- Cs2KCo3Se6 in C2/m: DFT-PBEsol volume 22.1 Å^3/atom
- VCrB2 in Amm2, No. 38, 10 GPa: GAM volume 8.1 Å^3/atom